Calculated properties

Calculations on tetragonal BaNi2P2 (I4/mmm, #139) (external pressure of 3 GPa) with HSE yield a lowest optical phonon frequency at Γ (imaginary shown as negative) of 51.15 1/cm.
Calculations on rhombohedral Ga3B2NAs4 (R3m, #160) with PET-MAD-S 1.6 (machine-learned potential) yield a lowest optical phonon frequency at Γ (imaginary shown as negative) of 58.31 1/cm.